DFT results

Li₃SbS₃ (space group No. 148); DFT (r2SCAN); length of lattice vector a: 7.114 Å; unit-cell edge length c: 20.02 Å
RaCrS₂ (space group No. 129), As_{S} center (6-fold site), substituted fraction x = 1/16; DFT-PBEsol; length of lattice vector a: 4.604 Å; unit-cell edge length c: 9.125 Å; d_avg (doped site to nearest atom): 2.380 Å; relative change in volume per atom: 0.601 %
BaAl4O7 (space group Pmn21); DFT (r2SCAN); length of lattice vector a: 12.83 Å; unit cell dimension b: 5.149 Å; unit-cell edge length c: 4.900 Å
VTa₂NbC₄ (space group No. 166), Mo_{Nb} center, substituted fraction x = 1/4; DFT (r2SCAN); length of lattice vector a: 3.114 Å; unit-cell edge length c: 30.25 Å; doped-site bond distance d_avg, averaged over the 6 nearest neighbours: 2.231 Å; relative change in volume per atom: -0.520 %
Ba₄Bi₂S (space group No. 12); DFT (r2SCAN); length of lattice vector a: 14.11 Å; unit cell dimension b: 4.864 Å; unit-cell edge length c: 9.390 Å
ZrNbSi2As2 (space group P4mm); DFT (r2SCAN); length of lattice vector a: 3.551 Å; unit-cell edge length c: 8.144 Å
WMn4Ru (space group F-43m), Ti substituting for W, 1 in 4; DFT (r2SCAN); length of lattice vector a: 6.574 Å; doped-site bond distance d_avg, averaged over the 16 nearest neighbours: 2.767 Å; relative change in volume per atom: 0.183 %
ScSbSe₃, Ge_{Sb} center in a sheet, substituted fraction x = 1/4; DFT (r2SCAN); length of lattice vector a: 3.875 Å; unit cell dimension b: 6.965 Å; thickness t measured between outermost atomic centres: 6.552 Å; doped-site bond distance d_avg, averaged over the 3 nearest neighbours: 2.554 Å; areal strain based on area per atom: -1.886 %
V₂Fe (space group No. 164); DFT (r2SCAN); length of lattice vector a: 4.072 Å; unit-cell edge length c: 4.977 Å; D_calc: 7.329 g/cm³; avg. NN distance rNN: 2.468 Å; minimum interatomic distance: 2.459 Å
BaAu₃Si (space group No. 146); DFT-PBEsol; length of lattice vector a: 6.767 Å; unit-cell edge length c: 8.540 Å
Cu₂C₃S₃ (space group No. 2), Be_{Cu} center (site 2 of 3), substituted fraction x = 1/8; DFT-PBEsol; length of lattice vector a: 3.819 Å; unit cell dimension b: 8.217 Å; unit-cell edge length c: 8.333 Å; doped-site bond distance d_avg, averaged over the 4 nearest neighbours: 2.164 Å; relative change in volume per atom: -0.561 %
rhombohedral double perovskite Ba₂BiTaO₆, Cr_{Bi} center, substituted fraction x = 1/4; DFT (r2SCAN); length of lattice vector a: 5.995 Å; unit-cell edge length c: 14.57 Å; doped-site bond distance d_avg, averaged over the 6 nearest neighbours: 2.136 Å; relative change in volume per atom: -4.200 %
MgCdSSe (space group P4/mmm); DFT (r2SCAN); length of lattice vector a: 3.880 Å; unit-cell edge length c: 5.475 Å; D_calc: 4.991 g/cm³; avg. NN distance rNN: 2.737 Å; average distance from Se to its 6 nearest neighbors: 2.742 Å
Ba₅SrMg₄ (space group No. 123); DFT (r2SCAN); length of lattice vector a: 4.389 Å; unit-cell edge length c: 23.93 Å
C40 CrSi₂, Mo_{Cr} center, substituted fraction x = 1/9; DFT (r2SCAN); length of lattice vector a: 4.396 Å; unit-cell edge length c: 6.345 Å; doped-site bond distance d_avg, averaged over the 10 nearest neighbours: 2.548 Å; relative change in volume per atom: 1.875 %
BSi₂As (space group No. 122); DFT (r2SCAN); length of lattice vector a: 5.084 Å; unit-cell edge length c: 10.04 Å; D_calc: 3.631 g/cm³; avg. NN distance rNN: 2.117 Å; minimum interatomic distance: 2.026 Å